IrRu (P-6m2, hexagonal), (11-20) surface plane, 5.4 Å thick film; HSE12s; E_vac − EF 4.7 eV
CKNS (Pbcm, orthorhombic), neutral K monovacancy (VK), 32-atom host supercell, chemical potentials taken from the elemental phases; PET-OMat-S (machine-learned potential); formation energy E_f 3.0 eV
CuFeHf2 (P4/mmm, tetragonal), (110) surface plane, 8.8 Å thick film; r2SCAN (remark: doubtful); E_vac − EF 4.1 eV
NbO10Ta3 (Cm, monoclinic), substitutional N impurity at the O site (NO) (site 8 of 8), 10% N doping; PBEsol; net μ_spin per cell 1 μ_B; largest single-site spin moment (m_max) 0.239 μ_B
GeSiSn2 (P63mc, hexagonal); AM05 (remark: doubtful: it includes the strain energy of another functional's geometry); ΔHf 0.1 eV/atom
Ge2Ni2Pd4Si (Amm2, orthorhombic); PBEsol; volume per atom 13 A^3/atom
AlB2-type zirconium boride (P6/mmm, hexagonal), substitutional Co impurity at the Zr site (CoZr), 1/8 substitution; mBEEF (remark: doubtful: it includes the strain energy of another functional's geometry); substitution energy E_sub 4.3 eV
Au14MgMn (P4/mmm, tetragonal); PBEsol+DMFT; largest persistent d-electron local moment in the paramagnet 3.983 μ_B; max. instantaneous d moment 4.055 μ_B
LaRuSn (C2/m, monoclinic), neutral interstitial Ru (Ru_i), 36-atom host supercell, chemical potentials taken from the elemental phases; PBEsol; formation energy E_f 2.0 eV
Hf2IrNZr (Cmcm, orthorhombic), substitutional Pb impurity at the Ir site (PbIr), 1/6 substitution; OFR2; electronic density of states near the Fermi level (within about 0.4 eV) 0.552 states/eV per atom
HfO4Zn2 (Pbam, orthorhombic), (010) surface plane, 4.8 Å thick film; PBEsol; surface energy 0.5 J m-2
benitoite-type BaO9Si4, substitutional Br impurity at the O site (BrO) (2-fold site), 1/18 substitution; r2SCAN+D3(BJ); substitution energy E_sub 7.2 eV
PtTa (P4/nmm, tetragonal), (110) surface plane, 9.4 Å thick film; HSE12s; E_vac − EF 4.8 eV
TiVSn2S8 (P2/m), sheet, 1 layer; rVV10; magnetic moment per atom 0.0 Bohr magnetons per atom
Al3Ru2 (I4/mmm, tetragonal), substitutional Bi impurity at the Ru site (BiRu), 1/10 substitution; WC (remark: doubtful: it includes the strain energy of another functional's geometry); substitution energy E_sub 4.0 eV
Hf2InN (R-3m), P substituting for N, 1 in 7; r2SCAN; substitution energy E_sub 2.0 eV
Co2PtY5 (Fmmm, orthorhombic), neutral antisite Pt on the Co sublattice (PtCo), 32 atoms/cell; PBEsol; electronic density of states near the Fermi level (within about 0.4 eV) 0.955 states/eV per atom
BaSe4TiZn (P4/nbm, tetragonal), (101) surface plane, 9.6 Å thick film; HSEsol+SOC; electron affinity (EA) 3.3 eV
Cu7GaSi2 (I4/mmm, tetragonal), (100) surface plane, 7.9 Å thick film; HSE06; theoretical bandgap energy 0.0 eV
Ge2Si (C2221, orthorhombic), neutral antisite Ge on the Si sublattice (GeSi), 24 atoms/cell; HSE06; theoretical widest gap in the density of states around EF 1.288 eV; theoretical gap between the highest occupied and lowest unoccupied levels 1.288 eV
GaIr2Ti (P4/mmm, tetragonal), substitutional Sn impurity at the Ga site (SnGa), 1/8 substitution; SevenNet-0 (machine-learned potential); substitution energy E_sub 0.6 eV
CoCu2In3 (C2/m, monoclinic); PBEsol; volume per atom 16 A^3/atom
GaIn4P2Sb3 (P1, triclinic), substitutional Zn impurity at the In site (ZnIn) (site 1 of 4), 1/16 substitution; LDA (remark: doubtful: it includes the strain energy of another functional's geometry); substitution energy E_sub 0.2 eV
CdBr2 (cadmium dibromide) (R-3m, rhombohedral), free-standing 2D crystal, layer count 3; HSE06+D3; CBM effective mass 0.30 m₀
Al2HfTa2 (P4/mbm, tetragonal), (100) surface plane, 10.7 Å thick film; HISS (remark: doubtful: it includes the strain energy of another functional's geometry); surface energy 2.9 J m-2
H2Hf2Pd (I4/mmm, tetragonal); rMS-RPBEl; electronic density of states near the Fermi level (within about 0.2 eV) 0.661 states/eV per atom
AgCu (P4/mmm, tetragonal), (110) surface plane, 8.2 Å thick film; SevenNet-l3i5 (machine-learned potential); surface energy 1.0 J m-2
AlCo2Si, slab cut parallel to the (110) plane, thickness ≈ 8 Å, indices referred to the ordered cell, Ga substituted for the outermost Al; HSE06; electronic density of states near the Fermi level (within about 0.2 eV) 0.290 states/eV per atom; spin polarisation in the vicinity of the Fermi level 19.37 %; largest single-site spin moment (m_max) 1.239 μ_B
GaIn2SeTe2 (I4mm, tetragonal); r2SCAN+D4; volume per atom 27 A^3/atom
AuCa6Sb2, slab cut parallel to the (10-10) plane, thickness ≈ 14 Å, indices referred to the ordered cell, Ba substituted for the outermost Ca; PBEsol; ⟨dNN⟩ 3.117 Å; thickness t measured between outermost atomic centres 13.58 Å; substituent–host nearest-neighbor distance in the film 3.247 Å
Na2ZrCl6 (sodium hexachlorozirconate(IV)) (R-3, rhombohedral); rVV10; theoretical bandgap energy 3.4 eV
Br4Cl2IrK2 (C2/m, monoclinic), (110) surface plane, 11.5 Å thick film; PBEsol; magnetic moment per atom 0.1 Bohr magnetons per atom